DFT results

crystal & theory & remark & result \\
\hline
single nitrogen atom on the (100) face of copper & transition-state theory on r2SCAN+rVV10 & this method missed its lab check on barriers & adatom hop rate per path along the easy diffusion direction at 25 °C 3.3e-17 s⁻¹; adatom hop rate per path along the easy diffusion direction at 100 °C 2.7e-11 s⁻¹; adatom hop rate per path along the easy diffusion direction at 250 °C 0.00015 s⁻¹; adatom hop rate per path along the easy diffusion direction at 400 °C 0.82 s⁻¹ \\
single Cu adatom on 1 ML pseudomorphic Re/Ru(0001) & transition-state theory on r2SCAN+rVV10 & not checked against measurements; the added element's arrangement is assumed & adatom hop rate per path along the easy diffusion direction at 25 °C 9.4e+09 s⁻¹; adatom hop rate per path along the easy diffusion direction at 100 °C 2.8e+10 s⁻¹; adatom hop rate per path along the easy diffusion direction at 250 °C 9.4e+10 s⁻¹ \\
individual Mo ad-atom on Mo(110) whose topmost layer has one in four atoms replaced by Zr & transition-state theory on RPBE with r2SCAN+rVV10's prefactor & not checked against measurements; the added element's arrangement is assumed & adatom hop rate per path along the easy diffusion direction at 25 °C 4e-17 s⁻¹; adatom hop rate per path along the easy diffusion direction at 100 °C 3.1e-11 s⁻¹; adatom hop rate per path along the easy diffusion direction at 250 °C 0.00016 s⁻¹; adatom hop rate per path along the easy diffusion direction at 400 °C 0.85 s⁻¹ \\